1. CO adsorbed on Si-terminated NiSi2(111) precovered with 7.8 CO per nm², 1.15 nm² of surface per periodic cell: rev-vdW-DF2 (remark: the surface itself rearranges; an adsorbed state may be short-lived; the layer has a lower arrangement that the search missed; the layer is metastable) d_min(C–Si), adsorbate C to surface Si 1.88 Å, d_min(C–Ni), adsorbate C to surface Ni 2.08 Å, d_min(O–Si), adsorbate O to surface Si 1.72 Å, C–O bond length in the adsorbate 1.41 Å
2. CHCHN adsorbed on Co/Si-terminated CoSi2(110): rev-vdW-DF2 d_min(C–Si), adsorbate C to surface Si 1.96 Å, d_min(C–Co), adsorbate C to surface Co 2.01 Å, d_min(N–Si), adsorbate N to surface Si 1.81 Å, C–H bond length in the adsorbate 1.10 Å, intramolecular C–C bond length of the adsorbed species 1.43 Å, C–N bond length in the adsorbate 1.33 Å